Computed values

We ran PET-OMAD-S (machine-learned potential) on La$_{2}$Mg$_{6}$Ge$_{3}$ (P$\bar{6}$2m, #189) and found that its C$_{44}$ is 32.18 GPa, its polycrystalline Poisson's ratio ν (Hill average) is 0.269, its speed of sound (longitudinal, polycrystalline) is 4.590 km s⁻¹, its polycrystalline transverse sound velocity is 2.579 km s⁻¹ and its Debye temperature (elastic) is 300.6 K.
We ran PET-OMat-S (machine-learned potential) on HfTi$_{6}$CN$_{6}$ (R3m, #160) and found that its C$_{44}$ is 170.1 GPa and its polycrystalline Poisson's ratio ν (Hill average) is 0.248.
When AgCo$_{5}$Ti$_{4}$ (P4/mmm, #123) is calculated with SevenNet-l3i5 (machine-learned potential), the C$_{44}$ is 46.04 GPa, the polycrystalline Poisson's ratio ν (Hill average) is 0.367, the speed of sound (longitudinal, polycrystalline) is 5.367 km s⁻¹, the polycrystalline transverse sound velocity is 2.457 km s⁻¹ and the Debye temperature (elastic) is 348.0 K.
We ran SevenNet-l3i5 (machine-learned potential) on Co2AgCu (P3m1) and found that its C$_{44}$ is 33.33 GPa and its polycrystalline Poisson's ratio ν (Hill average) is 0.367.
When barium platinate (P6$_{3}$mc, #186) is calculated with DFT-PBEsol, the C$_{44}$ is 11.65 GPa and the polycrystalline Poisson's ratio ν (Hill average) is 0.323.
We ran PET-OMAD-S (machine-learned potential) on Sc2TeSe (R3m) and found that its C$_{44}$ is 61.25 GPa and its polycrystalline Poisson's ratio ν (Hill average) is 0.246.
When Zr2Ni3CuGa2 (P3m1) is calculated with SevenNet-0 (machine-learned potential), the C$_{44}$ is 34.61 GPa, the polycrystalline Poisson's ratio ν (Hill average) is 0.385, the speed of sound (longitudinal, polycrystalline) is 5.058 km s⁻¹, the polycrystalline transverse sound velocity is 2.189 km s⁻¹ and the Debye temperature (elastic) is 299.3 K.
We ran MACE-MPA-0 (machine-learned potential) on YIr2O6 (P-31m) (remark: not the ground state) and found that its C$_{44}$ is 44.18 GPa, its polycrystalline Poisson's ratio ν (Hill average) is 0.348, its speed of sound (longitudinal, polycrystalline) is 4.819 km s⁻¹, its polycrystalline transverse sound velocity is 2.327 km s⁻¹ and its Debye temperature (elastic) is 333.4 K.
We ran SevenNet-0 (machine-learned potential) on Ga$_{4}$YbMg (P$\bar{6}$m2, #187) and found that its C$_{44}$ is 16.57 GPa, its polycrystalline Poisson's ratio ν (Hill average) is 0.382, its speed of sound (longitudinal, polycrystalline) is 3.150 km s⁻¹, its polycrystalline transverse sound velocity is 1.378 km s⁻¹ and its Debye temperature (elastic) is 171.4 K.
We ran MACE-MPA-0 (machine-learned potential) on PbSnO3 (R3c) and found that its C$_{44}$ is 54.24 GPa, its polycrystalline Poisson's ratio ν (Hill average) is 0.276, its speed of sound (longitudinal, polycrystalline) is 4.625 km s⁻¹, its polycrystalline transverse sound velocity is 2.573 km s⁻¹ and its Debye temperature (elastic) is 352.5 K.
We ran PET-OMat-S (machine-learned potential) on HfZr2Zn3 (P4/mmm) and found that its C$_{44}$ is 68.70 GPa, its polycrystalline Poisson's ratio ν (Hill average) is 0.337, its speed of sound (longitudinal, polycrystalline) is 4.378 km s⁻¹, its polycrystalline transverse sound velocity is 2.174 km s⁻¹ and its Debye temperature (elastic) is 275.0 K.
We ran SevenNet-l3i5 (machine-learned potential) on Sc2SeS (P63/mmc) and found that its C$_{44}$ is 49.94 GPa, its polycrystalline Poisson's ratio ν (Hill average) is 0.322, its speed of sound (longitudinal, polycrystalline) is 5.567 km s⁻¹, its polycrystalline transverse sound velocity is 2.855 km s⁻¹ and its Debye temperature (elastic) is 355.4 K.
When AlCu$_{2}$Ag$_{2}$ (P3m1, #156) is calculated with PET-MAD-S 1.6 (machine-learned potential), the C$_{44}$ is 36.64 GPa and the polycrystalline Poisson's ratio ν (Hill average) is 0.326.
We ran PET-OMat-S (machine-learned potential) on Sc3RhGa3Si2 (P-62m) and found that its C$_{44}$ is 77.40 GPa, its polycrystalline Poisson's ratio ν (Hill average) is 0.259, its speed of sound (longitudinal, polycrystalline) is 5.807 km s⁻¹, its polycrystalline transverse sound velocity is 3.314 km s⁻¹ and its Debye temperature (elastic) is 425.0 K.
When Sn$_{2}$Al$_{3}$RhY$_{3}$ (P$\bar{6}$2m, #189) is calculated with SevenNet-0 (machine-learned potential), the C$_{44}$ is 27.66 GPa, the polycrystalline Poisson's ratio ν (Hill average) is 0.376, the speed of sound (longitudinal, polycrystalline) is 4.077 km s⁻¹, the polycrystalline transverse sound velocity is 1.819 km s⁻¹ and the Debye temperature (elastic) is 217.9 K.
We ran DFT-r2SCAN on Fe$_{2}$RuZr$_{3}$ (P4/mmm, #123) (remark: doubtful) and found that its C$_{44}$ is 18.96 GPa, its polycrystalline Poisson's ratio ν (Hill average) is 0.353, its speed of sound (longitudinal, polycrystalline) is 4.693 km s⁻¹, its polycrystalline transverse sound velocity is 2.237 km s⁻¹ and its Debye temperature (elastic) is 292.2 K.